Computed values

Cs2PoI6 (space group Fm-3m); r2SCAN+rVV10 with independent particles and r2SCAN+rVV10's gap; high-frequency dielectric constant ε∞ in the independent-particle approximation: 6.14; variation of the optical absorption onset with polarisation: 0.00 eV
BaCdTe2 (space group Cmc2_1, orthorhombic); r2SCAN with independent particles and vdW-DF-cx's gap; high-frequency dielectric constant ε∞ in the independent-particle approximation: 8.52; variation of the optical absorption onset with polarisation: 0.29 eV
CsLuInAsTe2 (space group Cmcm, orthorhombic); r2SCAN+rVV10 with independent particles and r2SCAN+rVV10's gap; high-frequency dielectric constant ε∞ in the independent-particle approximation: 7.89; variation of the optical absorption onset with polarisation: 0.62 eV
K2NiP2 (space group Cmcm, orthorhombic), gap: HSE06, wavelength: 589, thickness: 500; r2SCAN+rVV10 with independent particles and HSE06's gap; high-frequency dielectric constant ε∞ in the independent-particle approximation: 6.88
KNaPdTe2 (space group Cmc21), gap: own, wavelength: 2000, thickness: 500; r2SCAN with independent particles and r2SCAN's gap; high-frequency dielectric constant ε∞ in the independent-particle approximation: 8.66
Sr2Ca2SbBr5 (space group Immm, orthorhombic); r2SCAN+rVV10 with independent particles and HSE06's gap; high-frequency dielectric constant ε∞ in the independent-particle approximation: 4.27; variation of the optical absorption onset with polarisation: 1.01 eV; photovoltaic efficiency limit for an absorber thickness of 500 nm: 19.5 %; absorption coefficient at 589 nm: 0.56 per μm
antifluorite potassium oxide (space group Fm-3m, cubic); r2SCAN with independent particles and HSE06's gap; high-frequency dielectric constant ε∞ in the independent-particle approximation: 2.87; reciprocal dispersive power: 16.2; variation of the optical absorption onset with polarisation: 0.00 eV; photovoltaic efficiency limit for an absorber thickness of 500 nm: 0.5 %; absorption coefficient at 589 nm: 0.00 per μm
ScGaS2 (space group R-3m, rhombohedral); an independent-particle absorption spectrum (r2SCAN, shifted to HSE06's gap); high-frequency dielectric constant ε∞ in the independent-particle approximation: 8.46; IPA birefringence Δn(0) in the static limit: 0.196; long-wavelength refractive index (IPA): 2.91; variation of the optical absorption onset with polarisation: 0.26 eV; computed absorption onset relative to the band gap: 1.53 eV
InAl2P3 (space group Imm2, orthorhombic), gap: HSE06, wavelength: 589, thickness: 500; r2SCAN+rVV10 with independent particles and HSE06's gap; high-frequency dielectric constant ε∞ in the independent-particle approximation: 7.80
AgMoO2(AsO4) (space group Pnma, orthorhombic); r2SCAN with independent particles and HSE06's gap; high-frequency dielectric constant ε∞ in the independent-particle approximation: 4.21; reciprocal dispersive power: 20.2; variation of the optical absorption onset with polarisation: 0.02 eV; absorption coefficient at 589 nm: 0.00 per μm
Na2BeTe2 (space group Ibam, orthorhombic); an independent-particle absorption spectrum (r2SCAN+rVV10, shifted to HSE06's gap); high-frequency dielectric constant ε∞ in the independent-particle approximation: 5.48; reciprocal dispersive power: 11.6; variation of the optical absorption onset with polarisation: 0.08 eV; computed absorption onset relative to the band gap: 0.30 eV
LiIn2P2 (space group R-3m, rhombohedral), gap: own, wavelength: 589, thickness: 500; r2SCAN with independent particles and r2SCAN's gap; high-frequency dielectric constant ε∞ in the independent-particle approximation: 10.37
K2CuGaP2 (space group Pmmn, orthorhombic); r2SCAN+rVV10 with independent particles and HSE06's gap; high-frequency dielectric constant ε∞ in the independent-particle approximation: 8.97; variation of the optical absorption onset with polarisation: 1.51 eV; photovoltaic efficiency limit for an absorber thickness of 500 nm: 22.2 %; absorption coefficient at 589 nm: 4.58 per μm
KAg2NbS4 (space group I-42m, tetragonal), gap: own, wavelength: 589, thickness: 500; PBE with independent particles and PBE's gap; high-frequency dielectric constant ε∞ in the independent-particle approximation: 8.63
K2TeCl4 (space group I4/mmm); an independent-particle absorption spectrum (r2SCAN, shifted to HSE06's gap); high-frequency dielectric constant ε∞ in the independent-particle approximation: 3.39; reciprocal dispersive power: 17.7; variation of the optical absorption onset with polarisation: 0.30 eV; computed absorption onset relative to the band gap: 0.28 eV
Ca3MgTiN4 (space group P-1); r2SCAN with independent particles and HSE06's gap; high-frequency dielectric constant ε∞ in the independent-particle approximation: 5.54; reciprocal dispersive power: 11.6; variation of the optical absorption onset with polarisation: 0.12 eV; photovoltaic efficiency limit for an absorber thickness of 500 nm: 2.6 %; absorption coefficient at 589 nm: 0.00 per μm
Sb(NH2)S (space group Immm); r2SCAN with independent particles and optB86b-vdW's gap; high-frequency dielectric constant ε∞ in the independent-particle approximation: 24.50; variation of the optical absorption onset with polarisation: 1.59 eV
RbLiPb2Te3 (space group R3m, rhombohedral), gap: own, wavelength: 589, thickness: 500; r2SCAN+rVV10 with independent particles and r2SCAN+rVV10's gap; high-frequency dielectric constant ε∞ in the independent-particle approximation: 10.78
Na3HTe (space group Pm-3m, cubic); r2SCAN with independent particles and r2SCAN's gap; high-frequency dielectric constant ε∞ in the independent-particle approximation: 4.48; reciprocal dispersive power: 11.0; variation of the optical absorption onset with polarisation: 0.00 eV
Li3LaSbP (space group P2/m, monoclinic); r2SCAN with independent particles and G0W0's gap; high-frequency dielectric constant ε∞ in the independent-particle approximation: 11.41
NaNbOF4 (space group Cc, monoclinic); r2SCAN+rVV10 with independent particles and HSE06's gap; high-frequency dielectric constant ε∞ in the independent-particle approximation: 2.55; reciprocal dispersive power: 40.0; variation of the optical absorption onset with polarisation: 0.36 eV; photovoltaic efficiency limit for an absorber thickness of 500 nm: 0.0 %; absorption coefficient at 589 nm: 0.00 per μm
K2Na3LiSb2 (space group P-4m2, tetragonal), gap: HSE06, wavelength: 589, thickness: 500; r2SCAN with independent particles and HSE06's gap; high-frequency dielectric constant ε∞ in the independent-particle approximation: 7.26
SnPH2I (space group Immm); r2SCAN with independent particles and optB86b-vdW's gap; high-frequency dielectric constant ε∞ in the independent-particle approximation: 8.32; variation of the optical absorption onset with polarisation: 0.20 eV
Sr2CuSbBr2 (space group R3m, rhombohedral); r2SCAN+rVV10 with independent particles and HSE06's gap; high-frequency dielectric constant ε∞ in the independent-particle approximation: 5.94; variation of the optical absorption onset with polarisation: 0.98 eV; photovoltaic efficiency limit for an absorber thickness of 500 nm: 13.7 %; absorption coefficient at 589 nm: 5.72 per μm